Simulation summary

- HgMgSeS [#156]: r2SCAN+rVV10 bulk modulus 56 GPa
- GaWTi2 [#123]: DFT-r2SCAN bulk modulus 160 GPa
- NiCo7Si16 [#225]: DFT-r2SCAN bulk modulus 196 GPa
- Ta2Nd3N6 [#139], no spin: DFT-r2SCAN bulk modulus 182 GPa